Calculated properties

With DD-PBE0 on HSE06 geometries, we obtain for a Si substitutional on Al neighboring a Zr substitutional on Al in wurtzite AlN (space group P63mc, #186) (charge 0, spin 1, about C1 symmetry, nucleus: Al with 4 N at 1.87 to 1.92 Å, 2.88 Å from the atom with the most spin) a ²⁷Al CQ of -2.15 MHz and a Voronoi spin population of the atom of 0.053 electrons.

With DD-PBE0 on HSE06 geometries, we obtain for the Mo interstitial in α-Al2O3 (space group R-3c, #167) (charge +1, spin 1/2, about Ci symmetry, nucleus: Al with 6 O at 1.80 to 2.17 Å and 1 Mo at 2.26 Å, 2.26 Å from the atom with the most spin, mean of 2 alike) a ²⁷Al CQ of -10.4 MHz and a Voronoi spin population of the atom of 0.003 electrons.